Computed values

Bi2SiO5 [Cmc21] by HISS => theoretical band gap 4.63 eV
orthorhombic Mg2C3 [Pnnm] by r2SCAN+D3(BJ)-ATM => V/N 12.4 Å^3/atom
trigonal SrRuIrO6 [P312] by SevenNet-l3i5 (machine-learned potential) (remark: without LO-TO splitting) => maximum zone-center phonon frequency (no LO-TO splitting) 592 cm^-1
cubic AlVO4 [Fd-3m] by GW (G0W0@r2SCAN) => theoretical band gap 5.07 eV
GaAlWO6 [P-31c], on the lattice of InAlWO6 by PBEsol (remark: without LO-TO splitting) => maximum zone-center phonon frequency (no LO-TO splitting) 748 cm^-1
orthorhombic ordered MgS0.6Se0.2Te0.2 [Imm2] by PBEsol => V/N 25.2 Å^3/atom
rhombohedral Ag3AuS2 [R32] by PET-OMat-S (machine-learned potential) => heat of formation -0.10 eV/atom
tetragonal WAu2Ag [P4/mmm] by AM05 => density of states within about 0.2 eV of the Fermi energy 0.562 states/eV per atom, average band velocity magnitude at E_F 5.343 10⁵ m/s